The band of the C-H stretch of CH2 bonded to C and N (the higher in wavenumber of 2 such; one mode per cell) at the reacting site after the step Si-H* + Hf(NEtMe)4 → Si-NEtMe* + HfH(NEtMe)3 on H-terminated Si(100)-(2×1) (one H per dimer atom) (in-plane cell area of 1.2 nm²) was studied in DFT (PBEsol) (remark: not checked against measurements; the product may have lower forms), where its infrared intensity per cell for polarization perpendicular to the surface equals 4.0 km/mol.
The band of the bend of CH bonded to two C and Hf (the 6th highest in wavenumber of 6 such; 3 modes per cell) at the reacting site after the step O-H* + O-Hf(C5H5)(NMe2)2* → (O)2Hf(C5H5)(NMe2)* + HNMe2 (earlier: HfCp(NMe2)3 binds at O-H and loses NMe2 as HNMe2) on a-SiO₂ (4.1 OH/nm²) (in-plane cell area of 1.5 nm²) was studied in DFT (PBEsol) (remark: not checked against measurements; one small patch, and a learned potential made the glass; the product may have lower forms; rough, from few k-points), where its infrared band strength per cell, summed over the two in-plane axes equals 65 km/mol.
The band of the bend of NH bonded to two Si (2 modes per cell) at the reacting site before the step N-H* + Si(nPr)Cl3 → N-Si(nPr)Cl2* + HCl on β-Si3N4(0001) with 6.0 NH2 and 6.0 NH per nm² (1.5 nm² cell) was studied in DFT (PBEsol) (remark: not checked against measurements; rough, from few k-points), where its infrared band strength per cell, summed over the two in-plane axes equals 390 km/mol.